[HSE06+D3(BJ)] sulfur vacancy near the interface between hexagonal BN and monolayer MoS2, 1.5 Å into the monolayer MoS2 from interface 1, total charge 0, reaction: the S vacancy + H2 → 2 H on its cations (remark: one path at one site in one model; may include a change elsewhere in the stack; not checked against measurements): E_IS − E(site⁰) − E(H2, gas) = 0.29 eV, formation energy of the final state from the neutral site and gas-phase H2 = -0.58 eV
[B2GP-PLYP-D3(BJ)//ωB97X-D3(BJ)] gas-phase DEA reaction e⁻ + N2H4 → NH2⁻ + NH2, parent molecule: hydrazine (remark: not checked against measurements): thermodynamic energy threshold E_thr at 0 K = 1.98 eV
[HSE06 (partly with r²SCAN force constants) + T-matrix and Boltzmann transport] sapphire (aluminum(III) oxide), rhodium on the aluminum site, isotropic average, with 1e20 neutral defects per cm³ (remark: the same calculation in r2SCAN missed its lab check): lattice thermal conductivity κ_L at 300 K for a boundary mean free path of 20 nm = 11.2 W/mK, lattice thermal conductivity κ_L at 300 K for a boundary mean free path of 100 nm = 17.6 W/mK, lattice thermal conductivity κ_L at 300 K for a boundary mean free path of 1000 nm = 25.4 W/mK
[PBEsol + Landauer transport] symmetric Σ5 [001] tilt grain boundary on the (310) plane of CsCl-type RuAl containing Cl in place of Ru, areal solute density 1.18 atoms/nm² (remark: the same calculation in r2SCAN missed its lab check on pure metals' clean boundaries): solute-induced increase in specific grain boundary resistance = -0.18 fΩ m², RA product = 2.05 fΩ m², ⟨R⟩, average electron reflection probability = 72.9 %, area-normalized Landauer conductance = 0.3554 ×10¹⁵ S/m²
[RPBE//rev-vdW-DF2] reaction Si3H8* → SiH3SiH2* + SiH3* on Si-terminated C54-TiSi2(111) precovered with 8.8 Si per nm², supercell area of 1.36 nm² (remark: the reactant is unbound in this method, so this means little): activation barrier relative to the adsorbed reactant = 1.05 eV
[RPBE//rev-vdW-DF2] the reaction AlH2(CH2CHCH2)* → AlH(CH2CHCH2)* + H* on Al/Rh-terminated RhAl(110) (remark: this method puts whole depositions too far uphill): reaction energy with each species adsorbed separately = -0.12 eV
[CCSD(T)//ωB97X-D3(BJ)] the gas-phase dissociative electron attachment e⁻ + TeMeBr → TeBr + CH3⁻ (remark: not checked against measurements): thermodynamic energy threshold E_thr at 0 K = 2.12 eV
[r²SCAN+rVV10] adsorbate-free amorphous InGaZnO4, etch step CCl4(g) → CCl3 (on 1 Ga and 1 O) + Cl (on 2 Zn) (CCl4 breaking its C-Cl bond), 1.16 nm² supercell (remark: one patch of a glass that a learned potential made; the saddle may be that of another motion): zero-point energy correction to the activation barrier, relative to the adsorbed state = -0.01 eV, zero-point energy correction to the transition-state energy, relative to the separated reactants = 0.01 eV
[BEEF-vdW on rescaled rev-vdW-DF2 geometries] atomic H on the stepped Ru(10-15) surface, 1.0 H atoms/nm², most stable site (remark: the same calculation in rev-vdW-DF2 missed its lab check on pure metals): adsorption energy per H atom with respect to H2 gas (negative when exothermic) = -0.48 eV
[hybrid DFT (HSE06)] rhombohedral indium(II) selenide, molybdenum interstitial (remark: a lower state may be missing; this method missed its lab check on levels): emission linewidth at 300 K for hole capture by the +1 charge state = 0.23 eV
[r²SCAN+rVV10] T-phase (P42/nmc) ZrO2 (110) film with 6 layers of metal ions and vacuum on both sides, ε_∥ = +1.5% (biaxial), both faces clean, symmetry constraints on, (hkl) in the 3.6 × 3.6 × 5.2 Å setting (remark: not checked against measurements; keeps its phase only while its symmetry is held; the k-mesh can miss a band edge): mean electron affinity χ of the two faces, referenced to the bulk conduction band minimum = 3.41 eV
[DFT-PBEsol] amorphous SiO2 with 4.1 OH/nm², band of the O-H stretch of hydrogen-bonded OH bonded to Si (the 2nd highest in wavenumber of 3 such; one mode per cell) at the reacting site before the step O-H* + O-Hf(C5H5)(NMe2)2* → (O)2Hf(C5H5)(NMe2)* + HNMe2 (earlier: HfCp(NMe2)3 binds at O-H and loses NMe2 as HNMe2), 1.5 nm² surface cell (remark: such values missed their lab check in r2SCAN+rVV10; one small patch, and a learned potential made the glass): harmonic vibrational wavenumber ν̃ = 3139 cm^-1